First-principles data

We ran DFT-PBEsol on scandium grain-boundary diffusion along the CSL Σ5 (310)[001] symmetric tilt boundary in face-centred cubic rhodium (remark: the same calculation in r2SCAN missed its lab check) and found that its migration barrier of the pair of substitutional Sc and a vacancy on Rh sites (along [001]) is 1.67 eV and its migration barrier of the pair of substitutional Sc and a vacancy on Rh sites (along [1-30]) is 1.74 eV.